With r2SCAN+rVV10, we obtain for Ag2HgSn2Br6 (P-1) a mean Bader basin volume V<sub>Bader</sub> of Ag of 20.4 Å^3, a mean Bader basin volume V<sub>Bader</sub> of Hg of 32.0 Å^3, a mean Bader basin volume V<sub>Bader</sub> of Sn of 24.2 Å^3 and a mean Bader basin volume V<sub>Bader</sub> of Br of 32.9 Å^3.
With r2SCAN, we obtain for BaSrMg<sub>6</sub> (Amm2, orthorhombic) a bare intraband plasma frequency ħω_p of 3.40 eV, a lowest bare plasma energy over all polarisations of 3.30 eV, a lowest plasmon energy of 9.23 eV, a LSPR quality factor −ε′/ε″ (λ = 633 nm) of 1.8, an α<sub>s</sub> (opaque sample) of 25 % and a light transmittance τ<sub>v</sub> of a 10 nm layer of 44 %.
Calculations on C8H12FeN2O4S (Pmc21) with HSE06 yield a calculated direct band gap of 3.93 eV.
Calculations on C14H12CdN6O2S2 (P21/c) with r2SCAN+rVV10 yield a shortest N–H distance of 1.01 Å, a shortest C–H distance of 1.08 Å, a shortest C–N distance of 1.17 Å, a shortest C–O distance of 1.24 Å, a nearest-neighbour C–C distance of 1.38 Å and a shortest C–S distance of 1.63 Å.
Calculations on WIr<sub>2</sub>Pt<sub>4</sub> (C2/m, monoclinic) with r2SCAN yield a zz component of the W electric-field-gradient tensor in its principal axis system of 7.15 ×10²¹ V/m² and an EFG asymmetry parameter η at the W site of 0.30.
With r2SCAN, we obtain for CaTeF<sub>6</sub> (Fm-3m, cubic) a mean Bader basin volume V<sub>Bader</sub> of Ca of 12.1 Å^3, a mean Bader basin volume V<sub>Bader</sub> of Te of 13.1 Å^3 and a mean Bader basin volume V<sub>Bader</sub> of F of 18.0 Å^3.
Calculations on Bi<sub>4</sub>Te<sub>5</sub>S (Cm, monoclinic) with r2SCAN+rVV10 yield an electron occupation of the 6s subshell per bismuth atom of 2.0, a band center ε_6s − E<sub>VBM</sub> of occupied Bi states of -10.83 eV, an electron occupation of the 6p subshell per bismuth atom of 2.5, an electron occupation of the 5s subshell per tellurium atom of 1.9, a band center ε_5s − E<sub>VBM</sub> of occupied Te states of -10.79 eV and an electron occupation of the 5p subshell per tellurium atom of 4.3.
With r2SCAN, we obtain for W2RuIr (Pmma) a DOS(E<sub>F</sub>) of 0.73 per eV per atom.